formula, symmetry, system, functional, remark, defect formation energy [eV]
GeSi2C2Sn, P63mc, "neutral Ge vacancy, 36-atom cell, from the pure elements", r2SCAN+SOC, doubtful: it includes the strain energy of another functional's geometry, 0.54
V2Pd, #227, "neutral vacant Pd site (Va(Pd)), 24-site supercell, μ_V at the V-rich limit", DFT-PBEsol, -, 3.76